Simulation summary

LiLaMg11 [C2/m] by r²SCAN => ratio of absorption cross-section to particle volume for a small sphere suspended in water at wavelengths of 400 to 700 nm 12 μm²/μm³, ratio of absorption cross-section to particle volume for a small sphere suspended in water at wavelengths of 700 to 1350 nm 2.9 μm²/μm³
Sr2Au6ZnGe [C2/m] by r²SCAN => Fermi-level DOS including spin-orbit effects 0.30 per eV per atom
BaIn4 [I4/mmm] by r²SCAN => shortest In–In distance 2.84 Å, d_NN(Ba–In) 3.81 Å
LiIrCl6 [C2] by HSE06 => largest absolute integrated magnetization in any Ir atomic sphere 0.99 μ_B, largest absolute integrated magnetization in any Cl atomic sphere 0.11 μ_B
Fe2CoZnN [P4/mmm] by HSE06 => computed band gap 0.00 eV
Zr2Ni2Sn [Cmmm] by r²SCAN => Ni quadrupolar coupling constant C_Q (absolute value) 28.8 MHz, position of the highest-frequency peak in the nickel NQR spectrum 14.6 MHz, V_zz at the Sn nucleus -15.2 ×10²¹ V/m², asymmetry parameter of the electric field gradient at Sn 0.92
Hf2ON2 [C2/c] by r²SCAN => volume 12.5 Å³/atom
K3Sm2TbSe6 [C2/m] by r²SCAN+rVV10 => volume 29.3 Å³/atom
Ni3PdO6 [R3] by r²SCAN+U => mean atoms-in-molecules (AIM) basin volume for Ni 7.9 Å³, mean atoms-in-molecules (AIM) basin volume for Pd 10.8 Å³, mean atoms-in-molecules (AIM) basin volume for O 10.4 Å³
Bi6CoO8(SO4)2 [C2] by r²SCAN+U => elastic constant C11 70.9 GPa, elastic constant C12 27.3 GPa, elastic constant C13 44.1 GPa, elastic constant C22 89.6 GPa, elastic constant C23 28.4 GPa, elastic constant C33 115 GPa
Pt3Au [Pm-3m] by r²SCAN => interband contribution to ε_2 at 3 eV 10, interband contribution to ε_2 at 5 eV 4.5
Ce3CCl5 [C2/c] by r²SCAN+U => V_zz at the C nucleus 0.54 ×10²¹ V/m², asymmetry parameter of the electric field gradient at C 0.16